Simulation summary

Compound	System	Method	Remark	Log10 of the defect's diffusivity in cm²/s (charge +2, at 100 °C)	Log10 of the defect's diffusivity in cm²/s (charge +2, at 200 °C)	Log10 of the defect's diffusivity in cm²/s (charge +2, at 300 °C)	Log10 of the defect's diffusivity in cm²/s (charge +2, at 400 °C)
V_O defect in amorphous InGaZnO4	independent structural model 8 with 168 atoms	DD-PBE0 + transition-state theory with r2SCAN prefactors	a learned potential made the glass; not checked against measurements; corrected for the glass's own relaxation; a lower path may be missing	-20.8	-16.6	-13.9	-12.1